{"compound": "Ni₂Pt₇", "space_group": "P3̄1m", "system": "(21̄1̄1) slab", "method": "DFT (r2SCAN)", "surface energy [J m⁻²]": 1.76}
{"compound": "FeVO4", "space_group": "Cmcm", "system": "(112) surface", "method": "r2SCAN+U", "surface energy [J m⁻²]": 0.68}
{"compound": "NiIrP₆", "space_group": "Pmmn", "system": "(001) slab", "method": "DFT (r2SCAN)", "surface energy [J m⁻²]": 1.01}
{"compound": "Sr₂ZnTaO₅F", "space_group": "Pc", "system": "(011) slab", "method": "DFT (r2SCAN)", "remark": "may be polar", "surface energy [J m⁻²]": 1.56}
{"compound": "Ca2LaYGa2O8", "space_group": "Pmc21", "system": "(100) surface", "method": "DFT (r2SCAN)", "surface energy [J m⁻²]": 1.20}
{"compound": "In₂Cr₃O₁₂", "space_group": "P2₁/c", "system": "(001) slab, spin-restricted", "method": "DFT (r2SCAN)", "surface energy [J m⁻²]": 0.40}
{"compound": "ThPt₃", "space_group": "Pm3̄m", "system": "(110) slab", "method": "DFT (r2SCAN)", "surface energy [J m⁻²]": 1.57}
{"compound": "GdAl₂₃Si₆O₄₈", "space_group": "Pm", "system": "(201̄) slab", "method": "DFT (r2SCAN)", "surface energy [J m⁻²]": 1.33}
{"compound": "Ba11Ca7B12N24", "space_group": "C2/m", "system": "(001) surface", "method": "r2SCAN+rVV10", "remark": "may be polar", "surface energy [J m⁻²]": 1.15}
{"compound": "RbNbTe₂", "space_group": "P6₃/mmc", "system": "(112̄0) slab", "method": "DFT (r2SCAN)", "surface energy [J m⁻²]": 0.26}
{"compound": "LaBiO₃", "space_group": "Pnma", "system": "(110) slab", "method": "DFT (r2SCAN)", "remark": "perhaps lowered by a distortion", "surface energy [J m⁻²]": 0.36}
{"compound": "ordered K₀.₈₇₅Na₀.₁₂₅", "space_group": "Fm3̄m", "system": "(111) slab", "method": "DFT (r2SCAN)", "remark": "perhaps lowered by a distortion", "surface energy [J m⁻²]": 0.16}
{"compound": "ordered Hf₀.₄Zr₀.₂Ti₀.₄OsIrAl", "space_group": "C2", "system": "(011) slab", "method": "DFT (r2SCAN)", "remark": "may be polar", "surface energy [J m⁻²]": 2.93}
{"compound": "HfIr", "space_group": "Cmcm", "system": "(112) surface", "method": "DFT (r2SCAN)", "remark": "perhaps lowered by a distortion", "surface energy [J m⁻²]": 2.15}
{"compound": "In₂TiO₅", "space_group": "Pnma", "system": "(013) slab", "method": "DFT (r2SCAN)", "surface energy [J m⁻²]": 1.09}
{"compound": "Sr₅Sn₂P₆", "space_group": "Pbam", "system": "(010) slab", "method": "DFT (r2SCAN)", "surface energy [J m⁻²]": 0.72}
{"compound": "Nb₂WB₂", "space_group": "P4/mbm", "system": "(301) slab", "method": "DFT (r2SCAN)", "surface energy [J m⁻²]": 3.54}
{"compound": "UO₂(SeO₃)", "space_group": "P2₁/m", "system": "(121̄) slab", "method": "r2SCAN+D4", "remark": "perhaps lowered by a distortion", "surface energy [J m⁻²]": 0.55}
{"compound": "As₄S₄", "space_group": "C2/c", "system": "(111) slab", "method": "r2SCAN+rVV10", "surface energy [J m⁻²]": 0.17}
{"compound": "V₆NiGe", "space_group": "Pm3̄", "system": "(211) slab", "method": "DFT (PBEsol)", "surface energy [J m⁻²]": 2.64}
{"compound": "Mg₂ReB₄F", "space_group": "R3̄m", "system": "(0001) slab", "method": "DFT (r2SCAN)", "surface energy [J m⁻²]": 0.25}
{"compound": "Sr₅Ta₄O₁₅", "space_group": "P3̄m1", "system": "(0001) slab", "method": "DFT (r2SCAN)", "surface energy [J m⁻²]": 0.95}
{"compound": "MgZrAs₂", "space_group": "R3̄m", "system": "(101̄4) slab", "method": "DFT (r2SCAN)", "surface energy [J m⁻²]": 0.59}
{"compound": "CoRhGeO₅", "space_group": "P2₁/c", "system": "(112) slab, spin-restricted", "method": "DFT (r2SCAN)", "surface energy [J m⁻²]": 1.60}
{"compound": "Cd₁₄SnTe₁₆", "space_group": "I4̄2m", "system": "(103) slab", "method": "r2SCAN+rVV10", "remark": "perhaps lowered by a distortion", "surface energy [J m⁻²]": 0.36}
{"compound": "HfGaAlGe", "space_group": "I-4m2", "system": "(110) surface", "method": "DFT (r2SCAN)", "surface energy [J m⁻²]": 1.03}
{"compound": "Al₃Ti₈N₇", "space_group": "R3̄m", "system": "(011̄8) slab", "method": "DFT (r2SCAN)", "surface energy [J m⁻²]": 2.11}
{"compound": "Se2O5", "space_group": "P21/c", "system": "(10-2) surface", "method": "r2SCAN+rVV10", "surface energy [J m⁻²]": 0.22}
{"compound": "Pt₃Ag₂Au₄", "space_group": "C2/m", "system": "(201) slab", "method": "r2SCAN+rVV10", "surface energy [J m⁻²]": 1.48}
{"compound": "Ta₇WSi₁₆", "space_group": "F222", "system": "(011) slab", "method": "DFT (r2SCAN)", "surface energy [J m⁻²]": 2.24}
{"compound": "Y₃InSe₆", "space_group": "Cmc2₁", "system": "(221) slab", "method": "r2SCAN+rVV10", "surface energy [J m⁻²]": 0.62}
{"compound": "La₁₂Ta₃ReO₂₈", "space_group": "Pm", "system": "(110) slab", "method": "DFT (r2SCAN)", "remark": "may be polar", "surface energy [J m⁻²]": 1.00}